Simulation summary

With PBEsol, we obtain for In<sub>4</sub>RhIr<sub>3</sub> [No. 139] (remark: without LO-TO splitting) a highest zone-center phonon of 196 cm-1.
Calculations on InZn<sub>2</sub>La<sub>4</sub> [No. 166] with PBEsol (remark: without LO-TO splitting) yield a highest zone-center phonon of 143 cm-1.
Calculations on In<sub>5</sub>N<sub>2</sub>AsSb<sub>2</sub> [No. 8] with PBEsol (remark: without LO-TO splitting) yield a highest zone-center phonon of 506 cm-1.
With PET-OMAD-S (machine-learned potential), we obtain for Ba2SnBi2 [P4/mbm] (remark: without LO-TO splitting) a highest zone-center phonon of 114 cm-1.
Calculations on PtCu4 [I4/m] with PBEsol (remark: without LO-TO splitting) yield a highest zone-center phonon of 228 cm-1.
Calculations on Au<sub>3</sub>Ti<sub>2</sub> [No. 129] with PBEsol (remark: without LO-TO splitting) yield a highest zone-center phonon of 289 cm-1.
With PET-OMAD-S+D3(BJ) (machine-learned potential), we obtain for Al<sub>2</sub>GeSe [No. 122] (remark: without LO-TO splitting) a highest zone-center phonon of 402 cm-1.
Calculations on Bi<sub>2</sub>SbTe [No. 166] with PET-MAD-S 1.6 (machine-learned potential) (remark: doubtful: it relaxed to a cell whose proportions differ from the given one's by over 8%; without LO-TO splitting) yield a highest zone-center phonon of 120 cm-1.